Computed values

When a surface Hf atom (bonded to 6 O, and to O of the adsorbate; 1.9 Å below the adsorbate-free surface's top heavy atom; one of 2 alike) beside the adsorbed product of the step Mo(CO)6 → Mo(CO)5* + CO on hydroxylated m-HfO2(-111) with terminal and bridging OH coverages of 2.3 and 2.3 nm⁻² (0.76 nm⁻² coverage) is calculated with r2SCAN+rVV10 (remark: the product may have lower forms), the smallest bond length d(Hf–O) is 2.01 Å, the length of the longest hafnium–oxygen bond is 2.23 Å and the hafnium–oxygen bond distance to the adsorbate is 2.49 Å.